{"compound": "InBiS2", "space_group": "Cm", "method": "evGW0@r²SCAN", "computed energy gap [eV]": 1.01}
{"compound": "LaYO3", "space_group": "C2/m", "method": "HSE06", "computed energy gap [eV]": 5.48}